Computed values

P42/mnm RuO2(101) on F-43m AlAs(100); r2SCAN+rVV10; minimum atom–atom distance between film and substrate 1.74 Å; interface dipole (ID) -0.409 eV
cubic C(110) with a MgF₂(100) overlayer; r2SCAN+rVV10; minimum atom–atom distance between film and substrate 2.80 Å
KNdS₂(101̄4) with a Pt₂Si(112) overlayer; r2SCAN+rVV10; minimum atom–atom distance between film and substrate 2.45 Å; interface dipole (ID) 2.10 eV
YCuO₂(112̄2) with a Pt(100) overlayer; r2SCAN+rVV10; minimum atom–atom distance between film and substrate 2.07 Å; interface dipole (ID) 2.12 eV
CaO(100) with a tetragonal YSi₂(103) overlayer, lattice match 2; r2SCAN+rVV10; minimum atom–atom distance between film and substrate 1.82 Å; interface dipole (ID) 2.58 eV
BaS(100) with a cubic TaN(100) overlayer; r2SCAN+rVV10; minimum atom–atom distance between film and substrate 2.81 Å; interface dipole (ID) 0.903 eV
NaBr(100) with an AuSn(101̄0) overlayer, lattice match 2; r2SCAN+rVV10; minimum atom–atom distance between film and substrate 3.14 Å; interface dipole (ID) 0.644 eV
hexagonal BN(0001) with an AuZn(110) overlayer, lattice match 2; r2SCAN+rVV10; minimum atom–atom distance between film and substrate 3.32 Å; interface dipole (ID) 0.692 eV
GaF₃(011̄2) with a Ta₂GaC(0001) overlayer; r2SCAN+rVV10; minimum atom–atom distance between film and substrate 2.03 Å; interface dipole (ID) -1.78 eV
P63/mmc Tb(0001) on P63mc AlN(0001)A; r2SCAN+rVV10; minimum atom–atom distance between film and substrate 2.27 Å; interface dipole (ID) 0.283 eV
AlGaN₂(100) [wurtzite (11-20)] with an In(110) overlayer; r2SCAN+rVV10; minimum atom–atom distance between film and substrate 2.22 Å; interface dipole (ID) -0.254 eV
cubic C(100) with a Bi₂TeO₆(010) overlayer; r2SCAN+rVV10; minimum atom–atom distance between film and substrate 1.22 Å